{"formula": "fully passivated Si(100)-2×1 with one NH₂ on each dimer atom along one side of the row and one H on each along the other", "case": "band of the antisymmetric C-H stretch of CH3 bonded to Si (6 modes per cell) at the reacting site after the step N-H* + SiMe3(NMe2) → N-SiMe3* + HNMe2, 1.2 nm² supercell", "xc": "PBEsol", "remark": "the product may have lower forms", "harmonic vibrational frequency (intensity-weighted average) [cm-1]": 3030}
{"formula": "WSe₂/MoSe₂/WSe₂ trilayer with AbA BcB CaC stacking (bottom to top)", "case": "sites labeled bottom to top, uppercase for anions and lowercase for cations, strained to the same lattice parameter", "xc": "rev-vdW-DF2", "remark": "not checked against measurements", "distance between neighboring atomic planes at the interface of layers 1 and 2 from the bottom [angstrom]": 3.166, "distance between neighboring atomic planes at the interface of layers 2 and 3 from the bottom [angstrom]": 3.172}
{"formula": "the first intermediate in the aqueous cleavage of the Ge-Ge bond of Ge(OGeH3)3-GeH3 (a cluster model of germanium under its native oxide) by water", "case": "3 further explicit waters, in pure water, associative path; at this point: adduct", "xc": "ωB97M-V/SMD//B3LYP-D4", "Ge(central)–Ge(leaving) Wiberg index": 0.88, "intrinsic atomic orbital (IAO) charge on the Ge center [e]": 1.31, "charge of the departing Ge atom in the intrinsic atomic orbital basis [e]": 0.22}
{"formula": "amorphous InGaZnO₄ cooled from the melt at 3 K/ps", "case": "Zn atom (bonded to 4 O; 1.87 Å from the defect) at an O vacancy (charge +2; the missing O was bonded to 2 Ga and 1 Zn; nearest metals Ga at 1.9 Å, Zn at 1.9 Å, Ga at 2.0 Å, Zn at 3.2 Å and Zn at 3.3 Å)", "xc": "r2SCAN", "remark": "not checked against measurements; a learned potential made the glass; without the cell's charged background, about 0.2 eV higher per unit of positive charge; with the core hole its sign may differ", "Zn 1s binding energy shift in the initial-state approximation, relative to the Zn mean in the pristine film [eV]": -0.18, "Zn 1s BE shift (initial state only, same atom, defective minus pristine) [eV]": -0.34}